Computed values

According to PBEsol, the solute Co on the (111) surface of Cu (Fm-3m) (unreconstructed, with the A step (close-packed, with a square microfacet), on the vicinal (557) surface with terraces 12.4 Å wide, one Co per 7.6 Å of step, with Co as an adatom on the terrace, in an hcp hollow) (remark: not checked against measurements; on a coarse k-mesh) has an energy relative to the most stable adatom site on the terrace of 0.04 eV.